Simulation summary

We ran rev-vdW-DF2 on CH3N(CH)CH adsorbed on Al/Ru-terminated RuAl(110) and found that its shortest interfacial C–Ru bond, adsorbate C to surface Ru is 1.93 Å, its longest carbon-hydrogen bond length in the adsorbate is 1.11 Å and its longest carbon-nitrogen bond length in the adsorbate is 1.48 Å.